With r²SCAN, we obtain for a-Al2O3-SnO2-In2O3 (molar ratio 28.1:51.9:20) (remark: a learned potential made the glass) a static dielectric constant of 12.7.

Calculations on a-Ge28Te27Ga23Se22 with r2SCAN+rVV10 (remark: a learned potential made the glass) yield a gravimetric density of 5.158 g/cm^3, a Young modulus of 34.5 GPa, a mean coordination of 3.23, a mean nearest-neighbour bond distance of 2.577 Å and an energy of formation ΔEf of -0.205 eV per atom.

Calculations on a-Se58S29As13 with r2SCAN with HSE06's shift (remark: a learned potential made the glass) yield a refractive index (1550 nm) of 2.466.

Calculations on amorphous Ge22Se42.9S35.1 with r2SCAN+D3 (remark: a learned potential made the glass) yield a per-atom formation energy of -0.135 eV per atom.

With r²SCAN, we obtain for a-SiO2-Al2O3-P2O5 (molar ratio 75.8:18.6:5.6) (remark: a learned potential made the glass) a static dielectric constant of 4.78.

Calculations on a-SnO2-ZnO-Ga2O3-HfO2 (molar ratio 37.3:32.8:13:16.9) with r2SCAN+rVV10 (remark: a learned potential made the glass) yield a gravimetric density of 6.474 g/cm^3, a Young modulus of 115 GPa, an average cation CN of 5.15, a mean nearest-neighbour bond distance of 2.015 Å and an energy of formation ΔEf of -2.09 eV per atom.

Calculations on a-N5Si95 (mass density 2.297 g cm⁻³) with r²SCAN (remark: a learned potential made the glass) yield a static dielectric constant of 17.2.

With HSE, we obtain for a-MgO-Al2O3-SiO2 (molar ratio 71.1:11.1:17.8) (remark: a learned potential made the glass) a calculated band gap Eg including band-tail states of 4.87 eV.

With r2SCAN+rVV10, we obtain for a-SiO2-La2O3-B2O3 (molar ratio 75:13.1:11.9) (remark: a learned potential made the glass) a gravimetric density of 3.213 g/cm^3, a Young modulus of 52.9 GPa, an average cation CN of 4.36, a mean nearest-neighbour bond distance of 1.869 Å and an energy of formation ΔEf of -3.06 eV per atom.

With r2SCAN+rVV10, we obtain for a-Al2O3-SiO2-ZrO2 (molar ratio 62.6:29.3:8.1) (remark: a learned potential made the glass) a gravimetric density of 3.195 g/cm^3, a Young modulus of 145 GPa, an average cation CN of 4.60, a mean nearest-neighbour bond distance of 1.811 Å and an energy of formation ΔEf of -3.18 eV per atom.

Calculations on a-Y2O3-HfO2-Al2O3 (molar ratio 38.5:46.2:15.4) with r²SCAN (remark: a learned potential made the glass) yield a static dielectric constant of 18.2.

Calculations on a-Se64Ge24Si12 with a learned potential yield a specific mass of 3.780 g/cm^3, a number density of 31.91 atoms/nm³ and a mean coordination number ⟨r⟩ of 2.708.

Calculations on amorphous Hf50Lu50 oxide with r²SCAN (remark: a learned potential made the glass) yield a static dielectric constant of 15.0.

With r2SCAN with HSE06's shift, we obtain for a-In2O3-ZnO-GeO2 (molar ratio 29:41.3:29.7) (remark: a learned potential made the glass) a refractive index (633 nm) of 2.001.

With r2SCAN with HSE06's shift, we obtain for a-As36S32Se32 (remark: a learned potential made the glass) a refractive index (1550 nm) of 2.598.

With r²SCAN, we obtain for a-Al2O3-SiO2-CaO (molar ratio 25:50:25) (remark: a learned potential made the glass) a static dielectric constant of 6.39.

With r²SCAN, we obtain for a-Zr0.64Hf0.16Al0.12Si0.08O0.87N0.71 (remark: a learned potential made the glass) a static dielectric constant of 24.8.

Calculations on amorphous In85Sn8Al7 oxide with r2SCAN+rVV10 (remark: a learned potential made the glass) yield a gravimetric density of 6.704 g/cm^3, a Young modulus of 115 GPa, an average cation CN of 5.63, a mean nearest-neighbour bond distance of 2.138 Å and an energy of formation ΔEf of -1.88 eV per atom.

With r2SCAN with HSE06's shift, we obtain for a-SiO2-B2O3-ZnO-K2O (molar ratio 57.8:10.8:21.7:9.6) (remark: a learned potential made the glass) a calculated optical band gap Eg from the Tauc plot of 5.06 eV and a refractive index (633 nm) of 1.506.

With a learned potential, we obtain for a-Sr0.51Si0.49O1.14N0.23 a specific mass of 3.682 g/cm^3, a number density of 65.82 atoms/nm³ and an average cation coordination of 5.432.

Calculations on a-Y2O3-HfO2 (molar ratio 81.8:18.2) with r2SCAN+rVV10 (remark: a learned potential made the glass) yield a gravimetric density of 5.531 g/cm^3, a Young modulus of 118 GPa, an average cation CN of 6.07, a mean nearest-neighbour bond distance of 2.261 Å and an energy of formation ΔEf of -3.82 eV per atom.

Calculations on amorphous In46Zn35Sn19 oxide with r²SCAN (remark: a learned potential made the glass) yield a static dielectric constant of 14.7.

Calculations on a-Si0.67Al0.33O0.63N0.8 with r2SCAN+rVV10 (remark: a learned potential made the glass) yield a gravimetric density of 2.939 g/cm^3, a Young modulus of 186 GPa, an average cation CN of 4.08, a mean nearest-neighbour bond distance of 1.754 Å and an energy of formation ΔEf of -1.91 eV per atom.

With r2SCAN+rVV10, we obtain for a-ZrO2-La2O3 (molar ratio 85.7:14.3) (remark: a learned potential made the glass) a gravimetric density of 5.635 g/cm^3, a Young modulus of 114 GPa, an average cation CN of 6.53, a mean nearest-neighbour bond distance of 2.230 Å and an energy of formation ΔEf of -3.69 eV per atom.